Calculations on RbLi2BiBr5Cl (P1) with HSE06 hybrid DFT (remark: doubtful: it includes the strain energy of another functional's geometry) yield an energy of mixing from RbLi2BiCl6 and RbLi2BiBr6 in the R-3 structure of 0.176 meV/atom.